DFT results

Compound & Symmetry & Theory & Resistivity at 300 K [μΩ cm] \\
\hline
rhombohedral Zr$_{3}$As$_{2}$S & No. 166 & DFT-r2SCAN & 43.8 \\